Relaxed structures from a DFT study of Mg on Al's site next to Y on Al's site in AlN (P63mc)

They can include metastable forms and reference structures, such as a clean host or a free molecule. Learned potentials proposed many of the starting structures, and made any amorphous part.

A periodic cell (Al148MgN150Y, charge +1, net moment 2 μB), relaxed in DD-r2SCAN (23.6% exact exchange):
300
Lattice="15.468 0 0 -7.734 13.3956 0 0 0 14.8518" pbc="T T T"
Al 0.013 1.804 0
Al 3.094 1.791 -0.001
Al -1.538 4.48 -0.001
Al 1.549 4.463 -0.001
Al 7.724 4.474 -0.001
Al -0.015 7.123 0
Al 6.19 7.123 0.001
Al 4.646 9.724 0.028
Al 7.744 9.818 0.003
Al -6.166 12.509 -0.001
Al 6.294 12.55 0.024
N 1.544 9.592 1.823
N -0.206 12.615 1.816
N 3.518 12.711 1.783
N 0.012 1.794 1.891
N 3.088 1.791 1.889
N 6.155 1.827 1.884
N 9.28 1.769 1.892
N 12.423 1.833 1.883
N -1.539 4.469 1.891
N 1.549 4.459 1.889
N 4.637 4.464 1.889
N 7.729 4.467 1.893
N 10.826 4.463 1.891
N -3.099 7.141 1.891
N -0.02 7.101 1.891
N 3.113 7.097 1.889
N 6.187 7.14 1.893
N 9.277 7.143 1.89
N -4.647 9.822 1.892
N -1.547 9.823 1.888
N 4.63 9.822 1.906
N 7.73 9.823 1.896
N -6.18 12.507 1.889
N -3.142 12.507 1.888
N 6.263 12.52 1.894
Y 1.647 11.675 2.286
Al 1.554 0.898 2.478
Al 4.629 0.898 2.471
Al 7.674 0.943 2.476
Al 13.948 0.917 2.491
Al 10.883 1.041 2.506
Al 0.006 3.578 2.478
Al 3.094 3.572 2.476
Al 6.175 3.589 2.481
Al 9.273 3.581 2.475
Al 12.389 3.611 2.482
Al -1.558 6.242 2.483
Al 1.543 6.237 2.475
Al 4.649 6.231 2.484
Al 7.737 6.25 2.479
Al 10.823 6.253 2.474
Al -3.099 8.927 2.474
Al -0.027 8.872 2.478
Al 3.098 8.85 2.494
Al 6.2 8.91 2.492
Al 9.284 8.923 2.478
Al -4.652 11.605 2.483
Al -1.612 11.616 2.475
Al 4.814 11.574 2.533
Al 7.785 11.601 2.496
N 1.547 0.892 4.368
N 4.639 0.893 4.365
N 7.73 0.894 4.367
N 10.832 0.894 4.373
N 13.922 0.892 4.377
N 0 3.573 4.368
N 3.094 3.572 4.367
N 6.186 3.575 4.37
N 9.28 3.568 4.365
N 12.375 3.574 4.37
N 4.642 6.249 4.373
N -1.551 6.25 4.372
N 1.546 6.251 4.368
N 7.734 6.251 4.368
N 10.825 6.251 4.364
N -3.094 8.93 4.365
N 0 8.928 4.37
N 3.095 8.926 4.379
N 6.185 8.93 4.376
N 9.279 8.929 4.367
N -4.644 11.607 4.372
N -1.549 11.611 4.368
N 4.653 11.605 4.389
N 7.738 11.608 4.379
N 1.564 11.618 4.499
Al 0.008 1.791 4.957
Al 3.095 1.787 4.951
Al 6.181 1.789 4.956
Al 9.272 1.787 4.963
Al 12.384 1.796 4.972
Al -1.544 4.468 4.957
Al 1.548 4.464 4.952
Al 4.639 4.463 4.957
Al 7.732 4.465 4.953
Al 10.825 4.468 4.952
Al -3.097 7.145 4.952
Al -0.002 7.141 4.957
Al 3.093 7.134 4.963
Al 6.188 7.138 4.959
Al 9.281 7.143 4.953
Al -4.64 9.821 4.953
Al -1.548 9.823 4.953
Al 1.543 9.814 4.988
Al 4.639 9.812 4.98
Al 7.738 9.819 4.962
Al -6.18 12.506 4.962
Al -3.096 12.504 4.955
Al -0.01 12.506 4.984
Al 3.112 12.512 5.019
Al 6.204 12.508 4.983
N 0.001 1.787 6.843
N 3.093 1.787 6.84
N 6.186 1.788 6.844
N -1.546 4.465 6.843
N 1.547 4.465 6.841
N 4.639 4.465 6.844
N 7.733 4.465 6.84
N 10.826 4.466 6.839
N -3.096 7.144 6.84
N -0.001 7.143 6.845
N 3.094 7.142 6.849
N 6.187 7.144 6.845
N 9.279 7.144 6.842
N -4.642 9.822 6.842
N -1.547 9.824 6.845
N 7.734 9.823 6.848
N -6.187 12.504 6.847
N -3.096 12.503 6.844
N 9.282 1.783 6.852
N 12.374 1.788 6.855
N 1.546 9.813 6.873
N 4.638 9.827 6.867
N -0.01 12.508 6.869
N 3.111 12.512 6.89
N 6.188 12.502 6.865
Al 1.549 0.896 7.429
Al 4.638 0.894 7.426
Al 7.727 0.896 7.439
Al 13.927 0.9 7.433
Al 0.001 3.575 7.427
Al 3.093 3.572 7.427
Al 6.186 3.574 7.427
Al 9.28 3.577 7.425
Al 12.374 3.581 7.428
Al 1.545 6.248 7.428
Al 4.641 6.248 7.43
Al -1.55 6.252 7.425
Al 7.735 6.25 7.427
Al 10.826 6.252 7.426
Al -3.096 8.929 7.425
Al -0.006 8.926 7.438
Al 3.09 8.922 7.444
Al 6.192 8.926 7.432
Al 9.283 8.928 7.429
Al -4.64 11.608 7.427
Al -1.553 11.609 7.437
Al 1.544 11.61 7.432
Al 7.742 11.606 7.433
Al 10.829 0.901 7.456
Al 4.645 11.61 7.465
N 1.547 0.895 9.317
N 4.637 0.895 9.314
N 7.729 0.894 9.325
N 10.827 0.895 9.347
N 13.926 0.899 9.317
N 0 3.574 9.316
N 3.092 3.572 9.316
N 6.186 3.574 9.315
N 9.279 3.579 9.311
N 12.373 3.579 9.313
N 1.545 6.249 9.315
N -1.55 6.253 9.312
N 4.64 6.251 9.318
N 7.734 6.252 9.316
N 10.825 6.252 9.315
N -3.098 8.929 9.313
N -0.004 8.929 9.326
N 3.09 8.926 9.332
N 6.191 8.928 9.319
N 9.28 8.929 9.318
N -4.642 11.608 9.314
N -1.551 11.609 9.325
N 1.547 11.612 9.337
N 7.738 11.607 9.321
N 4.636 11.614 9.365
Al 0.006 1.792 9.902
Al 3.094 1.788 9.901
Al 6.18 1.79 9.899
Al 9.27 1.8 9.896
Al 12.384 1.799 9.896
Al -1.546 4.469 9.897
Al 1.547 4.465 9.9
Al 4.639 4.464 9.899
Al 7.732 4.467 9.899
Al 10.825 4.469 9.9
Al -3.096 7.144 9.899
Al -0.003 7.139 9.897
Al 3.091 7.135 9.901
Al 6.188 7.139 9.9
Al 9.28 7.144 9.901
Al -4.641 9.822 9.899
Al -1.555 9.82 9.898
Al 1.54 9.822 9.909
Al 4.643 9.806 9.891
Al 7.738 9.82 9.901
Al -6.182 12.505 9.898
Al -3.1 12.506 9.896
Al -0.007 12.503 9.908
Al 3.076 12.509 9.932
Al 6.204 12.514 9.89
N 0.005 1.79 11.792
N 3.092 1.788 11.791
N 6.177 1.791 11.786
N 9.264 1.807 11.773
N 12.395 1.804 11.774
N -1.542 4.47 11.784
N 1.548 4.464 11.79
N 4.638 4.465 11.788
N 7.728 4.471 11.788
N 10.825 4.468 11.791
N -3.097 7.144 11.789
N -0.002 7.134 11.782
N 3.092 7.135 11.789
N 6.186 7.142 11.791
N 9.278 7.145 11.792
N -4.645 9.823 11.79
N -1.558 9.819 11.783
N 1.541 9.817 11.807
N 4.645 9.807 11.783
N 7.732 9.823 11.794
N -6.186 12.507 11.788
N -3.106 12.508 11.782
N -0.011 12.503 11.806
N 6.204 12.514 11.784
N 3.08 12.508 11.88
Al 4.664 11.598 12.254
Al 1.55 0.896 12.373
Al 4.636 0.895 12.373
Al 7.727 0.909 12.36
Al 13.928 0.908 12.369
Al 10.827 0.967 12.352
Al 0.001 3.578 12.372
Al 3.093 3.573 12.373
Al 6.184 3.576 12.371
Al 9.274 3.586 12.377
Al 12.38 3.589 12.372
Al 1.542 6.247 12.372
Al 4.64 6.245 12.372
Al -1.551 6.251 12.371
Al 7.734 6.251 12.373
Al 10.826 6.254 12.375
Al -3.101 8.927 12.375
Al -0.021 8.913 12.36
Al 3.093 8.914 12.361
Al 6.196 8.919 12.37
Al 9.282 8.928 12.375
Al -4.643 11.609 12.369
Al -1.573 11.603 12.359
Al 1.5 11.586 12.423
Al 7.749 11.608 12.364
N 7.73 0.918 14.244
N 10.844 1.081 14.199
N -0.041 8.889 14.24
N 3.105 8.907 14.249
N 4.878 11.479 14.188
N -1.601 11.595 14.238
N 1.547 0.894 14.267
N 4.637 0.894 14.266
N 13.927 0.904 14.267
N 0.002 3.579 14.265
N 3.093 3.573 14.265
N 6.183 3.581 14.261
N 9.266 3.603 14.269
N 12.392 3.614 14.26
N 1.542 6.247 14.266
N 4.643 6.246 14.263
N -1.555 6.251 14.26
N 7.733 6.256 14.265
N 10.823 6.257 14.266
N -3.106 8.925 14.266
N 6.2 8.916 14.268
N 9.278 8.929 14.268
N 1.443 11.538 14.344
N -4.65 11.604 14.259
N 7.76 11.603 14.258
Mg 3.125 12.569 14.573
Al 6.178 1.8 14.845
Al 9.278 1.816 14.831
Al 12.388 1.84 14.833
Al 4.638 4.462 14.85
Al 10.827 4.474 14.844
Al -3.097 7.143 14.849
Al 9.28 7.144 14.85
Al 1.512 9.726 14.807
Al -4.643 9.822 14.85
Al -1.56 9.817 14.84
Al -3.117 12.504 14.85
Al -0.094 12.527 14.798
Al 3.092 7.116 14.85

A periodic cell (Al148MgN150Y, net moment 1 μB), relaxed in DD-r2SCAN (23.6% exact exchange):
300
Lattice="15.468 0 0 -7.734 13.3956 0 0 0 14.8518" pbc="T T T"
Al 3.091 1.79 -0.001
Al 1.548 4.462 -0.001
Al 7.723 4.474 0
Al -0.013 7.122 -0.001
Al 6.189 7.132 0
Al -3.12 12.504 -0.001
N 1.541 9.573 1.814
N -0.221 12.625 1.814
N 0.011 1.793 1.891
N 3.087 1.792 1.89
N 6.151 1.831 1.887
N 9.274 1.78 1.899
N 12.421 1.843 1.884
N -1.539 4.471 1.891
N 1.548 4.458 1.89
N 4.636 4.464 1.89
N 7.727 4.47 1.895
N 10.825 4.466 1.894
N -3.098 7.142 1.892
N -0.022 7.096 1.89
N 3.114 7.092 1.887
N 6.187 7.137 1.895
N 9.277 7.143 1.891
N -4.646 9.822 1.892
N -1.546 9.825 1.889
N 4.631 9.822 1.899
N 7.733 9.822 1.894
N -6.179 12.508 1.891
N -3.147 12.509 1.89
N 6.259 12.516 1.884
N 3.469 12.721 1.863
Y 1.623 11.655 2.278
Al 1.55 0.896 2.475
Al 4.627 0.899 2.471
Al 7.674 0.946 2.476
Al 13.941 0.906 2.474
Al 10.881 1.051 2.514
Al 0.004 3.575 2.475
Al 3.092 3.572 2.475
Al 6.174 3.591 2.482
Al 9.27 3.585 2.476
Al 12.39 3.61 2.48
Al -1.559 6.241 2.482
Al 1.544 6.238 2.471
Al 4.65 6.232 2.482
Al 7.735 6.253 2.478
Al 10.822 6.254 2.474
Al -3.098 8.929 2.472
Al -0.026 8.866 2.474
Al 3.109 8.853 2.476
Al 6.193 8.916 2.476
Al 9.28 8.926 2.474
Al -4.656 11.606 2.482
Al -1.616 11.62 2.474
Al 4.803 11.579 2.514
Al 7.774 11.605 2.48
N 1.546 0.893 4.367
N 4.638 0.894 4.366
N 7.728 0.897 4.37
N 10.829 0.907 4.384
N 13.92 0.894 4.37
N -0.001 3.573 4.367
N 3.093 3.573 4.367
N 6.185 3.576 4.373
N 9.279 3.573 4.368
N 12.375 3.578 4.371
N 4.642 6.249 4.373
N -1.551 6.251 4.372
N 1.545 6.251 4.366
N 7.734 6.252 4.369
N 10.825 6.252 4.366
N -3.094 8.931 4.365
N -0.001 8.928 4.368
N 3.093 8.925 4.37
N 6.186 8.93 4.368
N 9.28 8.929 4.366
N -4.643 11.607 4.372
N -1.55 11.612 4.368
N 4.652 11.605 4.384
N 7.738 11.608 4.371
N 1.56 11.618 4.498
Al 0.003 1.789 4.951
Al 3.092 1.787 4.951
Al 6.18 1.79 4.957
Al 9.271 1.791 4.966
Al 12.385 1.797 4.97
Al -1.544 4.468 4.957
Al 1.546 4.465 4.951
Al 4.637 4.464 4.957
Al 7.731 4.468 4.954
Al 10.825 4.469 4.953
Al -3.097 7.146 4.952
Al -0.001 7.142 4.955
Al 3.092 7.137 4.957
Al 6.187 7.142 4.954
Al 9.28 7.145 4.953
Al -4.641 9.822 4.952
Al -1.547 9.824 4.952
Al 1.546 9.815 4.984
Al 4.639 9.814 4.966
Al 7.735 9.821 4.953
Al -6.184 12.505 4.957
Al -3.098 12.504 4.955
Al -0.009 12.508 4.984
Al 3.113 12.515 5.007
Al 6.201 12.508 4.97
N 0 1.787 6.84
N 3.092 1.787 6.84
N 6.185 1.788 6.845
N -1.547 4.466 6.844
N 1.546 4.465 6.84
N 4.638 4.465 6.845
N 7.733 4.466 6.842
N 10.826 4.467 6.841
N -3.096 7.145 6.841
N -0.002 7.144 6.845
N 3.094 7.143 6.845
N 6.187 7.144 6.842
N 9.28 7.145 6.842
N -4.642 9.822 6.841
N -1.547 9.824 6.845
N 7.734 9.823 6.841
N -6.188 12.504 6.844
N -3.096 12.503 6.845
N 9.28 1.785 6.855
N 12.375 1.789 6.854
N 1.547 9.813 6.869
N 4.638 9.825 6.855
N -0.01 12.509 6.869
N 3.11 12.513 6.879
N 6.19 12.503 6.854
Al 1.547 0.895 7.427
Al 4.637 0.894 7.427
Al 7.728 0.896 7.442
Al 13.925 0.896 7.432
Al 0 3.573 7.427
Al 3.092 3.572 7.427
Al 6.186 3.574 7.428
Al 9.279 3.576 7.429
Al 12.374 3.579 7.43
Al 1.546 6.249 7.427
Al -1.55 6.252 7.426
Al 4.641 6.25 7.428
Al 7.734 6.252 7.428
Al 10.826 6.253 7.428
Al -3.096 8.93 7.426
Al -0.003 8.927 7.438
Al 3.093 8.925 7.442
Al 6.189 8.929 7.429
Al 9.28 8.93 7.428
Al -4.642 11.608 7.426
Al -1.552 11.61 7.438
Al 1.548 11.611 7.43
Al 7.738 11.607 7.43
Al 10.83 0.898 7.454
Al 4.645 11.61 7.454
N 1.546 0.894 9.315
N 4.637 0.895 9.314
N 7.73 0.894 9.327
N 10.828 0.892 9.342
N 13.925 0.896 9.314
N 0 3.573 9.315
N 3.092 3.572 9.316
N 6.186 3.574 9.316
N 9.28 3.578 9.314
N 12.372 3.577 9.315
N 1.546 6.249 9.314
N -1.55 6.252 9.313
N 4.641 6.251 9.316
N 7.734 6.252 9.316
N 10.825 6.252 9.317
N -3.098 8.929 9.313
N -0.003 8.929 9.326
N 3.091 8.927 9.327
N 6.19 8.928 9.314
N 9.279 8.93 9.317
N -4.643 11.608 9.313
N -1.55 11.609 9.326
N 1.549 11.612 9.332
N 4.638 11.612 9.342
N 7.736 11.607 9.315
Al 0.002 1.788 9.903
Al 3.092 1.787 9.902
Al 6.181 1.789 9.902
Al 9.275 1.794 9.901
Al 12.381 1.792 9.901
Al -1.547 4.467 9.899
Al 1.546 4.464 9.902
Al 4.639 4.465 9.9
Al 7.732 4.467 9.901
Al 10.826 4.467 9.904
Al -3.096 7.144 9.9
Al -0.002 7.139 9.898
Al 3.092 7.139 9.902
Al 6.187 7.143 9.901
Al 9.279 7.144 9.903
Al -4.643 9.823 9.9
Al -1.553 9.821 9.9
Al 1.545 9.825 9.912
Al 4.644 9.816 9.901
Al 7.734 9.822 9.904
Al -6.187 12.503 9.899
Al -3.1 12.505 9.898
Al 0 12.501 9.912
Al 3.089 12.501 9.945
Al 6.195 12.507 9.901
N 0.004 1.789 11.792
N 3.091 1.788 11.791
N 6.177 1.791 11.787
N 9.268 1.802 11.776
N 12.39 1.799 11.778
N -1.544 4.467 11.786
N 1.546 4.464 11.791
N 4.637 4.464 11.788
N 7.73 4.469 11.789
N 10.825 4.467 11.793
N -3.097 7.143 11.79
N -0.002 7.133 11.782
N 3.092 7.135 11.787
N 6.187 7.14 11.789
N 9.279 7.144 11.792
N -4.644 9.823 11.79
N -1.558 9.818 11.783
N 1.542 9.818 11.808
N 4.647 9.806 11.776
N 7.733 9.822 11.793
N -6.185 12.506 11.786
N -3.105 12.508 11.782
N -0.008 12.502 11.808
N 6.206 12.512 11.778
N 3.088 12.5 11.865
Al 1.547 0.894 12.375
Al 4.636 0.894 12.375
Al 7.73 0.907 12.363
Al 10.828 0.941 12.37
Al 13.924 0.896 12.374
Al 0 3.574 12.375
Al 3.092 3.572 12.374
Al 6.184 3.576 12.373
Al 9.275 3.58 12.381
Al 12.378 3.581 12.376
Al -1.55 6.249 12.373
Al 1.545 6.248 12.375
Al 4.641 6.248 12.373
Al 7.732 6.251 12.377
Al 10.825 6.252 12.378
Al -3.101 8.927 12.377
Al -0.017 8.915 12.361
Al 3.103 8.921 12.363
Al 6.19 8.923 12.381
Al 9.279 8.93 12.378
Al -4.645 11.609 12.373
Al -1.569 11.604 12.361
Al 1.517 11.593 12.434
Al 4.682 11.588 12.37
Al 7.742 11.61 12.376
N 7.724 0.922 14.246
N 10.832 1.068 14.216
N -0.042 8.886 14.239
N 3.113 8.909 14.246
N 4.794 11.527 14.216
N -1.607 11.597 14.239
N 1.549 0.895 14.267
N 4.635 0.895 14.267
N 13.926 0.897 14.268
N 0.002 3.575 14.267
N 3.093 3.573 14.266
N 6.181 3.581 14.262
N 9.264 3.603 14.272
N 12.389 3.609 14.262
N -1.555 6.248 14.26
N 1.545 6.247 14.267
N 4.644 6.243 14.262
N 7.733 6.252 14.267
N 10.824 6.255 14.268
N -3.105 8.925 14.267
N 6.204 8.902 14.272
N 9.281 8.927 14.268
N -4.648 11.606 14.26
N 7.773 11.606 14.262
N 1.426 11.541 14.353
Mg 3.152 12.538 14.626
Al 0.003 1.789 14.85
Al 6.176 1.801 14.847
Al 9.279 1.812 14.836
Al 12.383 1.825 14.832
Al 10.827 4.47 14.846
Al -3.097 7.142 14.849
Al 3.1 7.129 14.847
Al 9.278 7.144 14.849
Al 1.521 9.728 14.797
Al -4.645 9.823 14.849
Al -1.557 9.818 14.839
Al 4.661 9.811 14.836
Al 7.737 9.822 14.846
Al -0.097 12.529 14.797
Al 6.224 12.493 14.832
Al -1.54 4.474 14.85
Al 4.637 4.464 14.85
Al -6.177 12.505 14.85

A periodic cell (Al148MgN150Y, charge -1), relaxed in DD-r2SCAN (23.6% exact exchange):
300
Lattice="15.468 0 0 -7.734 13.3956 0 0 0 14.8518" pbc="T T T"
Al -0.004 1.785 0.001
Al 3.089 1.789 0.001
Al -1.544 4.469 0.002
Al 1.546 4.461 0.001
Al 4.638 4.465 0
Al 7.727 4.473 0.002
Al 6.19 7.135 0.002
Al -6.183 12.504 0.002
N 1.549 9.518 1.794
N -0.263 12.658 1.794
N 0.006 1.79 1.893
N 3.083 1.792 1.891
N 6.146 1.842 1.888
N 9.274 1.789 1.897
N 12.412 1.844 1.892
N -1.543 4.467 1.893
N 1.546 4.454 1.891
N 4.637 4.464 1.891
N 7.731 4.473 1.897
N 10.826 4.472 1.894
N -3.096 7.144 1.893
N -0.027 7.082 1.889
N 3.121 7.081 1.888
N 6.192 7.139 1.897
N 9.281 7.145 1.891
N -4.642 9.822 1.893
N -1.538 9.829 1.889
N 4.639 9.817 1.897
N 7.739 9.82 1.894
N -6.185 12.506 1.893
N -3.162 12.511 1.889
N 6.255 12.507 1.892
N 3.326 12.638 1.933
Y 1.537 11.604 2.349
Al 1.544 0.893 2.474
Al 4.628 0.902 2.469
Al 10.881 0.948 2.482
Al 13.924 0.895 2.467
Al 7.679 0.955 2.466
Al -0.002 3.57 2.474
Al 3.092 3.572 2.474
Al 6.178 3.596 2.481
Al 9.279 3.576 2.474
Al 12.382 3.594 2.48
Al -1.562 6.233 2.482
Al 1.548 6.237 2.469
Al 4.655 6.232 2.481
Al 7.738 6.254 2.478
Al 10.824 6.254 2.475
Al -3.092 8.932 2.471
Al -0.018 8.851 2.466
Al 3.119 8.853 2.466
Al 6.189 8.928 2.474
Al 9.281 8.927 2.475
Al -4.665 11.607 2.482
Al -1.625 11.634 2.466
Al 4.714 11.629 2.482
Al 7.756 11.607 2.48
N 1.548 0.893 4.368
N 4.639 0.895 4.366
N 7.729 0.898 4.369
N 10.833 0.918 4.39
N 13.923 0.894 4.369
N 0 3.574 4.368
N 3.094 3.573 4.368
N 6.186 3.579 4.374
N 9.279 3.578 4.369
N 12.377 3.584 4.374
N 1.547 6.25 4.366
N 4.645 6.248 4.374
N -1.55 6.251 4.374
N 7.737 6.254 4.37
N 10.827 6.255 4.367
N -3.091 8.933 4.365
N 0.001 8.925 4.366
N 3.095 8.924 4.369
N 6.191 8.927 4.369
N 9.283 8.929 4.367
N -4.643 11.607 4.374
N -1.551 11.614 4.366
N 4.664 11.602 4.39
N 7.745 11.607 4.374
N 1.544 11.609 4.569
Al 0 1.787 4.948
Al 3.092 1.787 4.949
Al 1.547 4.464 4.949
Al -1.542 9.827 4.948
Al 6.184 1.791 4.953
Al 9.281 1.789 4.955
Al 12.38 1.796 4.958
Al -1.545 4.467 4.955
Al 4.639 4.465 4.957
Al 7.735 4.468 4.952
Al 10.827 4.468 4.951
Al -3.095 7.147 4.951
Al 0 7.141 4.953
Al 3.096 7.14 4.953
Al 6.19 7.144 4.952
Al 9.282 7.146 4.952
Al -4.639 9.822 4.951
Al 1.549 9.805 5.001
Al 4.643 9.823 4.955
Al 7.736 9.822 4.951
Al -6.185 12.504 4.955
Al -3.098 12.505 4.953
Al -0.015 12.515 5.001
Al 3.118 12.517 4.975
Al 6.198 12.503 4.958
N 0.003 1.788 6.839
N 3.093 1.787 6.84
N 6.184 1.791 6.844
N 12.38 1.793 6.85
N -1.544 4.467 6.844
N 1.547 4.465 6.84
N 4.639 4.465 6.845
N 7.733 4.468 6.842
N 10.827 4.469 6.841
N -3.095 7.146 6.842
N -0.001 7.142 6.844
N 3.095 7.14 6.844
N 6.189 7.143 6.842
N 9.281 7.145 6.843
N -4.64 9.823 6.842
N -1.545 9.825 6.844
N 7.737 9.822 6.841
N -6.185 12.505 6.844
N -3.097 12.503 6.844
N 6.196 12.504 6.85
N 9.278 1.788 6.851
N 1.547 9.8 6.881
N 4.64 9.821 6.851
N -0.021 12.515 6.881
N 3.115 12.516 6.869
Al 1.546 0.895 7.426
Al 4.638 0.895 7.426
Al 7.729 0.901 7.442
Al 10.832 0.897 7.438
Al 13.925 0.896 7.426
Al 0.001 3.572 7.426
Al 3.092 3.572 7.426
Al 6.187 3.575 7.426
Al 9.281 3.575 7.425
Al 12.375 3.577 7.427
Al 1.547 6.25 7.426
Al -1.548 6.251 7.426
Al 4.642 6.25 7.426
Al 7.735 6.252 7.427
Al 10.827 6.252 7.427
Al -3.094 8.931 7.425
Al -0.003 8.925 7.442
Al 3.098 8.923 7.442
Al 6.189 8.93 7.425
Al 9.281 8.93 7.427
Al -4.642 11.609 7.426
Al -1.554 11.61 7.442
Al 1.553 11.613 7.406
Al 4.646 11.612 7.438
Al 7.737 11.609 7.427
N 1.546 0.894 9.315
N 4.637 0.895 9.313
N 7.729 0.897 9.326
N 10.828 0.894 9.328
N 13.926 0.896 9.31
N 0 3.572 9.315
N 3.092 3.572 9.316
N 6.187 3.575 9.315
N 9.28 3.579 9.311
N 12.373 3.577 9.313
N 1.546 6.248 9.313
N -1.55 6.251 9.314
N 4.642 6.25 9.315
N 7.735 6.252 9.316
N 10.826 6.252 9.317
N -3.097 8.929 9.313
N -0.004 8.927 9.328
N 3.094 8.925 9.326
N 6.192 8.928 9.311
N 9.281 8.93 9.317
N -4.643 11.608 9.314
N -1.552 11.608 9.328
N 1.549 11.611 9.315
N 4.641 11.61 9.328
N 7.737 11.607 9.313
Al -0.001 1.786 9.904
Al 3.091 1.786 9.902
Al 6.182 1.789 9.901
Al 9.28 1.793 9.898
Al 12.379 1.789 9.898
Al -1.548 4.465 9.9
Al 1.546 4.464 9.902
Al 4.64 4.465 9.9
Al 7.734 4.466 9.901
Al 10.827 4.465 9.903
Al -3.095 7.144 9.901
Al -0.001 7.139 9.9
Al 3.093 7.14 9.901
Al 6.188 7.145 9.901
Al 9.28 7.145 9.903
Al -4.642 9.823 9.901
Al -1.553 9.821 9.902
Al 1.547 9.829 9.906
Al 4.645 9.82 9.898
Al 7.733 9.823 9.903
Al -6.189 12.503 9.9
Al -3.099 12.506 9.9
Al 0.005 12.501 9.906
Al 3.089 12.5 9.928
Al 6.191 12.506 9.898
N 0.002 1.788 11.792
N 3.09 1.787 11.791
N 6.176 1.792 11.785
N 9.271 1.801 11.77
N 12.388 1.795 11.773
N -1.545 4.465 11.786
N 1.546 4.463 11.791
N 4.638 4.464 11.787
N 7.731 4.468 11.788
N 10.826 4.467 11.792
N -3.096 7.143 11.79
N -0.002 7.131 11.782
N 3.093 7.132 11.785
N 6.188 7.141 11.788
N 9.28 7.144 11.792
N -4.643 9.823 11.79
N -1.557 9.818 11.783
N 1.544 9.819 11.8
N 4.648 9.809 11.77
N 7.734 9.823 11.792
N -6.187 12.505 11.786
N -3.106 12.508 11.782
N -0.006 12.503 11.8
N 3.086 12.499 11.833
N 6.201 12.511 11.773
Al 1.544 0.892 12.377
Al 4.637 0.895 12.376
Al 7.734 0.907 12.359
Al 10.827 0.925 12.378
Al 13.918 0.892 12.378
Al -0.002 3.571 12.377
Al 3.093 3.572 12.376
Al 6.186 3.575 12.374
Al 9.278 3.575 12.382
Al 12.376 3.572 12.378
Al -1.55 6.247 12.374
Al 1.546 6.248 12.376
Al 4.642 6.249 12.374
Al 10.826 6.25 12.379
Al 7.733 6.251 12.378
Al -3.099 8.928 12.379
Al -0.012 8.918 12.36
Al 3.105 8.924 12.359
Al 6.187 8.927 12.382
Al 9.278 8.931 12.379
Al -4.646 11.61 12.374
Al -1.564 11.606 12.36
Al 1.529 11.6 12.44
Al 4.667 11.595 12.378
Al 7.734 11.612 12.378
N 7.723 0.928 14.236
N 10.829 1.058 14.21
N -0.042 8.883 14.234
N 3.118 8.904 14.236
N 4.784 11.529 14.21
N -1.609 11.598 14.234
N 1.547 0.895 14.268
N 4.634 0.897 14.268
N 13.923 0.895 14.269
N 0.001 3.573 14.268
N 3.093 3.572 14.266
N 6.181 3.583 14.262
N 9.265 3.603 14.27
N 12.388 3.604 14.262
N -1.555 6.245 14.261
N 1.546 6.245 14.268
N 4.646 6.242 14.262
N 7.735 6.252 14.268
N 10.825 6.255 14.268
N -3.103 8.925 14.269
N 6.206 8.902 14.27
N 9.283 8.927 14.268
N 1.421 11.538 14.336
N -4.651 11.607 14.261
N 7.768 11.606 14.262
Al 6.18 1.8 14.849
Al 9.285 1.805 14.84
Al 12.372 1.813 14.847
Al 10.827 4.466 14.848
Al 3.102 7.132 14.849
Al 1.528 9.732 14.796
Al -1.55 9.822 14.836
Al 4.658 9.818 14.84
Al 7.734 9.824 14.848
Al -0.089 12.533 14.796
Mg 3.159 12.541 14.773
Al 6.209 12.488 14.847
Al -3.095 7.141 14.85
Al -0.012 7.122 14.85
Al 9.279 7.144 14.85
Al -4.644 9.824 14.85
Al -3.119 12.504 14.85
